{"compound": "SrCuAs", "space_group": "P63/mmc", "system": "Zn substituting for Cu, 1 in 8", "method": "r2SCAN meta-GGA", "substitution energy [eV]": 0.5}
{"compound": "InGaSb2Se2Te4", "space_group": "Pm, No. 6", "method": "rev-vdW-DF2", "remark": "doubtful: the cell and its end members may not have kept one structure", "energy of mixing from InSbSeTe2 and GaSbSeTe2 in the R3m structure [meV/atom]": 14.35}
{"compound": "Sc2Te3(100) surface", "space_group": "Fddd, No. 70", "system": "8.1 Å thick", "method": "DFT (PBEsol)", "ionization energy [eV]": 4.8}
{"compound": "Tl4ZrTe4(110) surface", "space_group": "C2/m, No. 12", "system": "8.1 Å thick", "method": "HSE06 hybrid DFT", "calculated smallest direct gap [eV]": 1.611}
{"compound": "Zr4SiC2P", "space_group": "P-6m2, No. 187", "method": "DFT (PBEsol)", "lowest optical phonon at the zone centre (negative if imaginary) [cm⁻¹]": 99.54}
{"compound": "delta-Al3Ni2", "space_group": "P-3m1, No. 164", "system": "zinc at the nickel position (Zn_Ni), 1-in-12 replacement", "method": "OFR2", "density of states within about 0.4 eV of the Fermi level [states/eV per atom]": 0.253}
{"compound": "Sr2CuO3", "space_group": "Immm", "system": "B substituting for Cu, 1 in 5", "method": "r2SCAN meta-GGA", "remark": "doubtful: the average over energy may be far from the value at the Fermi level itself, and can even change the other way", "density of states within about 0.4 eV of the Fermi level [states/eV per atom]": 0.108}
{"compound": "Y4TeSSe4", "space_group": "Cm", "method": "GLLB-SC", "calculated band gap [eV]": 2.5}
{"compound": "In3Ga3N5As", "space_group": "P3m1, No. 156", "system": "carbon at the nitrogen position (C_N) (site 2 of 5), 1-in-20 replacement", "method": "SOGGA", "substitution energy [eV]": 2.3}
{"compound": "Y2Pt9Sb", "space_group": "P4/mmm, No. 123", "method": "r2SCAN meta-GGA", "density of states within about 0.4 eV of the Fermi level [states/eV per atom]": 0.467}
{"compound": "BaLaZn4", "space_group": "P6/mmm, No. 191", "system": "calcium at the barium position (Ca_Ba), 11.1% Ca-doped", "method": "vdW-DF3-opt2", "density of states within about 0.4 eV of the Fermi level [states/eV per atom]": 0.778}
{"compound": "Sc4AsSe4(110) surface", "space_group": "I4/m, No. 87", "system": "12.0 Å thick", "method": "HSE06 hybrid DFT", "remark": "doubtful: it includes the strain energy of another functional's geometry", "surface energy [J/m²]": 0.9}
{"compound": "Sc4AsTe3", "space_group": "Cmmm, No. 65", "system": "aluminum at the arsenic position (Al_As), 1-in-4 replacement", "method": "r2SCAN meta-GGA", "substitution energy [eV]": 2.9}
{"compound": "Mg2ZnO3", "space_group": "Cmmm", "method": "WC", "remark": "doubtful: it includes the strain energy of another functional's geometry", "formation energy [eV per atom]": -2.4}
{"compound": "Zr2NiSi3", "space_group": "Fmmm, No. 69", "method": "OFR2", "density of states within about 0.4 eV of the Fermi level [states/eV per atom]": 0.281}
{"compound": "Ra2TeF2(100) surface", "space_group": "I4/mmm, No. 139", "system": "4.4 Å thick", "method": "DFT (PBEsol)", "calculated band gap [eV]": 1.7}
{"compound": "V4Co5Sb5", "space_group": "I-4, No. 82", "system": "neutral cobalt vacancy (Vac_Co) (7-fold site), 28-site supercell", "method": "SOGGA11", "net spin moment of the cell [μB]": 0.957, "largest spin moment on one atom [μB]": 0.363}
{"compound": "Cs2MnBr6(111) surface", "space_group": "Fm-3m, No. 225", "system": "12.2 Å thick", "method": "HISS", "ionization energy [eV]": 7.2}
{"compound": "FeCoNiGa", "space_group": "I-4m2, No. 119", "method": "DFT (PBEsol)", "lattice constant a [Å]": 3.697, "lattice constant c [Å]": 6.576}
{"compound": "Mg2RhAl3", "space_group": "R-3m, No. 166", "system": "gold at the rhodium position (Au_Rh), 1-in-4 replacement", "method": "HSE06 hybrid DFT", "remark": "doubtful", "density of states within about 0.4 eV of the Fermi level [states/eV per atom]": 0.280}
{"compound": "Y2Zn4GaAl3", "space_group": "P-4m2, No. 115", "system": "cadmium at the gallium position (Cd_Ga), 1-in-4 replacement", "method": "r2SCAN+SOC", "density of states within about 0.4 eV of the Fermi level [states/eV per atom]": 0.251}
{"compound": "Cd5S2Se3", "space_group": "I-4m2, No. 119", "method": "DFT-LDA", "calculated smallest direct gap [eV]": 0.419}
{"compound": "LaPd8In2", "space_group": "P-1, No. 2", "system": "nickel at the palladium position (Ni_Pd) (site 4 of 4), 1-in-24 replacement", "method": "PET-OMat-S (machine-learned potential)", "substitution energy [eV]": 0.8}
{"compound": "CdHgSe2(010) surface", "space_group": "Cm, No. 8", "system": "10.8 Å thick", "method": "r2SCAN+D3(BJ)-ATM+SOC", "remark": "doubtful: it includes the strain energy of another functional's geometry", "surface energy [J/m²]": 0.4}
{"compound": "BaIrGa2(11-20) surface", "space_group": "R-3m, No. 166", "system": "8.6 Å thick", "method": "HSE12", "density of states within about 0.2 eV of the Fermi level [states/eV per atom]": 0.484}
{"compound": "CaCu12", "space_group": "C2/m, No. 12", "method": "r2SCAN meta-GGA", "lattice constant a [Å]": 9.666, "lattice constant b [Å]": 8.400, "lattice constant c [Å]": 4.784}
{"compound": "Mg2ZnN2(110) surface", "space_group": "I4/mmm, No. 139", "system": "13.3 Å thick", "method": "DFT (PBEsol)", "ionization energy [eV]": 4.4}
{"compound": "rhombohedral KNbO3", "space_group": "R3m", "system": "Ge substituting for Nb, 1 in 7", "method": "HSE06 hybrid DFT", "remark": "doubtful", "net spin moment of the cell [μB]": 0.500, "largest spin moment on one atom [μB]": 0.029}
{"compound": "TiNb2V", "space_group": "F-43m", "system": "(110) surface, 9.0 Å film", "method": "DFT (PBEsol)", "density of states within about 0.2 eV of the Fermi level [states/eV per atom]": 1.655, "spin polarisation near the Fermi level [%]": -5.40, "largest spin moment on one atom [μB]": 0.965}
{"compound": "rhombohedral BiFeO3", "system": "silver at the iron position (Ag_Fe), 1-in-8 replacement", "method": "r2SCAN+rVV10", "net spin moment of the cell [μB]": 3, "largest spin moment on one atom [μB]": 3.878}
{"compound": "tetragonal perovskite SrSnO3", "method": "HSE06 hybrid DFT", "calculated band gap [eV]": 3.5, "measured": "SrSnO3 (Pnma): band gap = 3.93 eV"}
{"compound": "Na2UF6", "space_group": "P-3, No. 147", "method": "PBEsol0", "calculated gap between filled and empty levels [eV]": 4.287, "largest spin moment on one atom [μB]": 1.977}